First-principles data

[r²SCAN] Al2C (P63/mmc): calculated density = 2.79 g/cc, formation energy with respect to competing phases = 99 meV/atom, cohesive energy = 5.01 eV/atom